Computed values

According to r2SCAN meta-GGA, BiZr2O2 (space group I4/mmm, #139) has an absorption of a small sphere in water (400 to 700 nm) of 11 μm²/μm³ and an absorption of a small sphere in water (700 to 1350 nm) of 5.7 μm²/μm³.
At the r2SCAN meta-GGA level, SrNiCu3 (space group Cmcm, #63) shows an absorption of a small sphere in water (400 to 700 nm) of 23 μm²/μm³ and an absorption of a small sphere in water (700 to 1350 nm) of 5.3 μm²/μm³.
According to r2SCAN meta-GGA, ScHfCu2Al4 (space group Amm2, #38) has an absorption of a small sphere in water (400 to 700 nm) of 13 μm²/μm³ and an absorption of a small sphere in water (700 to 1350 nm) of 4.6 μm²/μm³.
According to r2SCAN meta-GGA, Nb4Ga2C (space group Fd-3m, #227) has an absorption of a small sphere in water (400 to 700 nm) of 12 μm²/μm³ and an absorption of a small sphere in water (700 to 1350 nm) of 3.8 μm²/μm³.
According to r2SCAN meta-GGA, VCuSb (space group I4/mmm, #139) has an absorption of a small sphere in water (400 to 700 nm) of 12 μm²/μm³ and an absorption of a small sphere in water (700 to 1350 nm) of 6.2 μm²/μm³.
At the r2SCAN meta-GGA level, CaLaPd4Al2 (space group P-6m2, #187) shows an absorption of a small sphere in water (400 to 700 nm) of 27 μm²/μm³ and an absorption of a small sphere in water (700 to 1350 nm) of 5.5 μm²/μm³.
At the r2SCAN meta-GGA level, BaRuAuP (space group P4/nmm, #129) shows an absorption of a small sphere in water (400 to 700 nm) of 20 μm²/μm³ and an absorption of a small sphere in water (700 to 1350 nm) of 7.1 μm²/μm³.
At the r2SCAN meta-GGA level, ScNi (space group Pm-3m, #221) shows an absorption of a small sphere in water (400 to 700 nm) of 20 μm²/μm³ and an absorption of a small sphere in water (700 to 1350 nm) of 9.1 μm²/μm³.
According to r2SCAN meta-GGA, ordered Hf0.5Ti0.5 (space group Cmcm, #63) has an absorption of a small sphere in water (400 to 700 nm) of 14 μm²/μm³ and an absorption of a small sphere in water (700 to 1350 nm) of 3.7 μm²/μm³.
According to r2SCAN meta-GGA, BaCa2Ga2Al3 (space group P6_3/mmc, #194) has an absorption of a small sphere in water (400 to 700 nm) of 16 μm²/μm³ and an absorption of a small sphere in water (700 to 1350 nm) of 5.2 μm²/μm³.
According to r2SCAN meta-GGA, Ca2Pd2Au (space group Immm) has an absorption of a small sphere in water (400 to 700 nm) of 22 μm²/μm³ and an absorption of a small sphere in water (700 to 1350 nm) of 8.5 μm²/μm³.
At the r2SCAN meta-GGA level, Au2InSb (space group P-6m2, #187) shows an absorption of a small sphere in water (400 to 700 nm) of 13 μm²/μm³ and an absorption of a small sphere in water (700 to 1350 nm) of 3.8 μm²/μm³.
According to r2SCAN meta-GGA, Sc2WFe3 (space group P6_3/mmc, #194) has an absorption of a small sphere in water (400 to 700 nm) of 14 μm²/μm³ and an absorption of a small sphere in water (700 to 1350 nm) of 4.7 μm²/μm³.
According to r2SCAN+rVV10, In2SnSe (space group I-42d, #122) has an absorption of a small sphere in water (400 to 700 nm) of 12 μm²/μm³ and an absorption of a small sphere in water (700 to 1350 nm) of 2.5 μm²/μm³.
At the r2SCAN meta-GGA level, CePd2P2 (space group I4/mmm, #139) shows an absorption of a small sphere in water (400 to 700 nm) of 17 μm²/μm³ and an absorption of a small sphere in water (700 to 1350 nm) of 6.0 μm²/μm³.
According to r2SCAN meta-GGA, TaNb2W (space group P2/m) has an absorption of a small sphere in water (400 to 700 nm) of 13 μm²/μm³ and an absorption of a small sphere in water (700 to 1350 nm) of 5.0 μm²/μm³.
According to r2SCAN meta-GGA, Y3Sc2Zn3 (space group Immm, #71) has an absorption of a small sphere in water (400 to 700 nm) of 18 μm²/μm³ and an absorption of a small sphere in water (700 to 1350 nm) of 6.9 μm²/μm³.
According to r2SCAN meta-GGA, Zr6AuIn (space group P4/mmm, #123) has an absorption of a small sphere in water (400 to 700 nm) of 18 μm²/μm³ and an absorption of a small sphere in water (700 to 1350 nm) of 3.9 μm²/μm³.
At the r2SCAN meta-GGA level, SrRhPt (space group Imma, #74) shows an absorption of a small sphere in water (400 to 700 nm) of 22 μm²/μm³ and an absorption of a small sphere in water (700 to 1350 nm) of 3.8 μm²/μm³.
According to r2SCAN meta-GGA, Sr2Al7Ge (space group P4mm) has an absorption of a small sphere in water (400 to 700 nm) of 11 μm²/μm³ and an absorption of a small sphere in water (700 to 1350 nm) of 4.5 μm²/μm³.
At the r2SCAN meta-GGA level, AgAuZn6 (space group P-6m2, #187) shows an absorption of a small sphere in water (400 to 700 nm) of 9.6 μm²/μm³ and an absorption of a small sphere in water (700 to 1350 nm) of 4.3 μm²/μm³.
At the r2SCAN meta-GGA level, Pt6SnTe2 (space group I4mm) shows an absorption of a small sphere in water (400 to 700 nm) of 15 μm²/μm³ and an absorption of a small sphere in water (700 to 1350 nm) of 4.4 μm²/μm³.
At the r2SCAN meta-GGA level, NiSbP (space group P21/c) shows an absorption of a small sphere in water (400 to 700 nm) of 9.4 μm²/μm³ and an absorption of a small sphere in water (700 to 1350 nm) of 3.3 μm²/μm³.
According to r2SCAN meta-GGA, MoNi2Au (space group P4/mmm, #123) has an absorption of a small sphere in water (400 to 700 nm) of 11 μm²/μm³ and an absorption of a small sphere in water (700 to 1350 nm) of 3.9 μm²/μm³.
At the r2SCAN meta-GGA level, ScGaAl (space group Immm, #71) shows an absorption of a small sphere in water (400 to 700 nm) of 12 μm²/μm³ and an absorption of a small sphere in water (700 to 1350 nm) of 4.7 μm²/μm³.
According to r2SCAN meta-GGA, Li2CdSn (space group F-43m) has an absorption of a small sphere in water (400 to 700 nm) of 7.3 μm²/μm³ and an absorption of a small sphere in water (700 to 1350 nm) of 2.5 μm²/μm³.
According to r2SCAN+rVV10, CoPt2Te6 (space group P-31m, #162) has an absorption of a small sphere in water (400 to 700 nm) of 14 μm²/μm³ and an absorption of a small sphere in water (700 to 1350 nm) of 4.0 μm²/μm³.
At the r2SCAN meta-GGA level, CoRh3 (space group P-6m2, #187) shows an absorption of a small sphere in water (400 to 700 nm) of 7.8 μm²/μm³ and an absorption of a small sphere in water (700 to 1350 nm) of 2.1 μm²/μm³.
At the r2SCAN meta-GGA level, Pd2Pt3Zn (space group Fddd) shows an absorption of a small sphere in water (400 to 700 nm) of 15 μm²/μm³ and an absorption of a small sphere in water (700 to 1350 nm) of 2.7 μm²/μm³.
At the r2SCAN+rVV10 level, SrAg2Sb2 (space group P4/nmm, #129) shows an absorption of a small sphere in water (400 to 700 nm) of 13 μm²/μm³ and an absorption of a small sphere in water (700 to 1350 nm) of 11 μm²/μm³.
According to r2SCAN meta-GGA, Sc3Au (space group Immm, #71) has an absorption of a small sphere in water (400 to 700 nm) of 23 μm²/μm³ and an absorption of a small sphere in water (700 to 1350 nm) of 6.7 μm²/μm³.
At the r2SCAN meta-GGA level, PaCu4Al2 (space group I4/mmm, #139) shows an absorption of a small sphere in water (400 to 700 nm) of 13 μm²/μm³ and an absorption of a small sphere in water (700 to 1350 nm) of 4.2 μm²/μm³.